Cp adsorbed on Ru(10-15) by rev-vdW-DF2 => shortest bond from adsorbate C to surface Ru 2.14 Å, longest C-C bond length within the adsorbate 1.48 Å